Computed values

Crystal  Space group  Case  Method  Remark  Result
W(110) (clean surface)  -  O atom (in CO; bonded to C, and to W of the surface) of the adsorbed product of the step CoCp(CO)2 → Co(C5H5)(CO)* + CO*, adsorbate coverage of 0.88 per nm²  r2SCAN+rVV10  the product may have lower forms  bond length O-C 1.26 Å; bond length O-W (to the surface) 2.23 Å; height above the adsorbate-free surface's top heavy atom 2.2 Å
cubic MgAg2In intermetallic  Fm-3m, cubic  monocrystalline, zero surface specularity, mean over crystallographic orientations  r2SCAN + a Boltzmann size-effect model  not checked against measurements; its bulk resistivity comes from a calculation that missed its lab check; the lattice has imaginary phonons at 295 K in one or more functionals  square-wire resistivity at 295 K (5 nm wide) 29.8 μΩ cm; square-wire resistivity at 295 K (10 nm wide) 18.0 μΩ cm; square-wire resistivity at 295 K (20 nm wide) 12.0 μΩ cm; square-wire resistivity at 295 K (50 nm wide) 8.31 μΩ cm
Cu  Fm-3m  in shear on (001) along [110], other stresses relaxed  DFT-r2SCAN  past the first instability in r2SCAN  strain normal to the plane (at 17.5% shear strain) 6.2 %; strain normal to the plane (at 21% shear strain) 7.8 %; strain normal to the plane (at 24.5% shear strain) 9.4 %; strain normal to the plane (at 28% shear strain) 10.9 %
low-density a-InGaZnO4 model with ρ = 4.75 g·cm⁻³  -  Ga atom (bonded to 4 O; 3.75 Å from the defect) at interstitial H (charge +1; as a hydroxyl; nearest metals Zn at 2.4 Å, In at 2.5 Å, Zn at 2.6 Å, Ga at 3.3 Å and Ga at 3.7 Å)  HSE06 on r2SCAN geometries  such values missed their lab check; a learned potential made the glass  quadrupole coupling C_Q of ⁷¹Ga 13.7 MHz
polar Pca2₁ Hf0.5Zr0.5O2 containing Sb on 18.8% of cation sites together with compensating O-site vacancies on 4.69% of O sites  -  cell and ions relaxed to zero stress, single Hf13Zr13Sb6O61 SQS cell, single-domain state, 1 along the long axis, 3 along P measured from the fluorite phase  DFT-HSE06  not checked against measurements; uncertain, as one strain is very soft  piezoelectric constant d33 -3.2 pm/V; piezoelectric constant d31 -10.8 pm/V; piezoelectric constant d32 -4.7 pm/V; piezoelectric constant d15 -22.0 pm/V; piezoelectric constant d24 3.8 pm/V
isolated neutral Kr–Cd atom pair  -  lowest-energy electronic solution found, classical scattering integral over the repulsive part of the pair potential, energy as E_CM  scalar-relativistic Hartree-Fock  not checked against measurements  momentum-transfer cross section (at 100 eV) 4.99 Å²; momentum-transfer cross section (at 300 eV) 3.11 Å²; momentum-transfer cross section (at 1000 eV) 1.75 Å²; momentum-transfer cross section (at 3000 eV) 0.909 Å²
Rh(CH2CHCH) adsorbed on Rh(111)  -  -  rev-vdW-DF2  -  net Bader charge on the adsorbate -0.08 e; work function change on adsorption (one adsorbate per 1.01 nm²) -0.83 eV; highest harmonic wavenumber of the adsorbate 3083 cm-1
Si  -  chromium-carbon pair (Cr(i)–C(Si)), ground-state configuration in each charge state  DFT-r2SCAN  the pair may not be bound  lowest principal value of the elastic dipole (positive if it expands the crystal) (charge +1, Fermi level at the valence band top) -11.7 eV; middle principal value of the elastic dipole (positive if it expands the crystal) (charge +1, Fermi level at the valence band top) -9.1 eV; highest principal value of the elastic dipole (positive if it expands the crystal) (charge +1, Fermi level at the valence band top) -7.0 eV
the aqueous cleavage of the Si-O bond of SiH2(OH)-OSiH3 (a cluster model of hydrogen silsesquioxane) by F⁻  -  3 further explicit waters, etchant at 1 mol/L, associative path  ωB97M-V/SMD//B3LYP-D4  this method missed its lab check; rough, as its top isn't a saddle  Gibbs energy barrier at 25 °C (largest rise from the reactants or any minimum reached first) 63.0 kJ/mol; log10 of the Eyring rate per bond in s⁻¹ (25 °C, 1 mol/L of etchant) 1.8; log10 of the second-order Eyring rate constant per bond in L mol⁻¹ s⁻¹ (25 °C, dilute limit) 1.8
amorphous SiBCN with 8 at.% H (Si28B24N54C8H10 model)  -  one NH3 molecule, TS geometry at one supercell's bottleneck, centred 1.47 Å from the nearest atom of the empty host, with a closest H–N contact of 1.93 Å  r2SCAN+rVV10  the glass is a bond-switching model; for the intact gas, which may also react with the glass; the gas only turns or shifts at the saddle; counted from a lower form of the glass; a lower path may be missing  harmonic wavenumber of the guest with the glass held still (7th highest mode) 560 cm-1; harmonic wavenumber of the guest with the glass held still (8th highest mode) 470 cm-1; harmonic wavenumber of the guest with the glass held still (9th highest mode) 410 cm-1; harmonic wavenumber of the guest with the glass held still (10th highest mode) 310 cm-1; harmonic wavenumber of the guest with the glass held still (11th highest mode) 250 cm-1
amorphous Ta2O5 surface bearing 4.7 OH groups per nm²  -  reaction Hf(OiPr)4 → Hf(OiPr)3* + OiPr* (Hf(OiPr)4 = tetraisopropoxohafnium), simulation cell cross-section 1.27 nm²  rev-vdW-DF2//r2SCAN+rVV10  not checked against measurements; one patch of a glass that a learned potential made; the slab has a lower form  reaction energy (from the separated reactants to the adsorbed products) -2.64 eV
MoI4 adsorbed on Si-terminated t-MoSi2(112)  -  -  detailed balance with unit sticking on rev-vdW-DF2  this method missed its lab check on binding energies; some starts fell apart, so it may be short-lived  log10 of the desorption rate constant in s⁻¹ (200 °C) -17.4; log10 of the desorption rate constant in s⁻¹ (300 °C) -11.3; log10 of the desorption rate constant in s⁻¹ (400 °C) -6.9